compound  symmetry  theory  result
Ti₃MoIn₂  Cmmm  DFT-r2SCAN  elastic constant (C44) 93.5 GPa; elastic constant (C55) 85.6 GPa; elastic constant (C66) 32.9 GPa
Lu₄Hf₃O₁₂  P1̄  DFT-r2SCAN  elastic constant (C11) 292 GPa; elastic constant (C12) 144 GPa; elastic constant (C13) 136 GPa; elastic constant (C22) 317 GPa; elastic constant (C23) 120 GPa; elastic constant (C33) 245 GPa
Ni₆Sn₂Si  P6̄2m  DFT-r2SCAN  interband ε2 (0.5 eV) 32; interband ε2 (0.75 eV) 27; interband ε2 (1 eV) 26; interband ε2 (1.25 eV) 33; interband ε2 (1.5 eV) 37; interband ε2 (2 eV) 22
PtBrCl3  Cc  r²SCAN + SOC  valence spin splitting 49 meV; valence spin splitting coefficient α 0.13 eV Å; conduction spin splitting 12 meV